First-principles data

At the PBE0-D3(BJ) level, gaseous ZnMeI shows a Zn-C distance (centre to ligand) of 1.920 Å, a Zn-I distance (centre to ligand) of 2.415 Å, an intrinsic atomic orbital charge on the central Zn of 1.16 e and a Bader charge on the central Zn of 0.80 e.